Calculated properties

According to HSE06, with the vacuum from r2SCAN+rVV10, a TlAl₂AsS₂(001) slab (space group P4̄m2) has a HSE06 depth of the valence band maximum below the vacuum level of 4.20 eV and an EA (HSE06, most stable surface) of 2.36 eV.